Computed values

Ir(CH<sub>2</sub>CHCH)/IrSi(011) (b < a < c setting, Si-terminated) with 2.5 Cl/nm² preadsorbed, slab area 1.57 × 10⁻¹⁴ cm² per cell
functional: rev-vdW-DF2
d<sub>min</sub>(Ir–Si), adsorbate Ir to surface Si: 2.29 Å
minimum Ir-Ir bond length between adsorbate and surface: 2.65 Å
d<sub>min</sub>(C–Si), adsorbate C to surface Si: 1.88 Å
d<sub>min</sub>(C–Ir), adsorbate C to surface Ir: 2.17 Å
longest C-H bond length in the adsorbate: 1.10 Å
longest Ir-C bond length in the adsorbate: 2.41 Å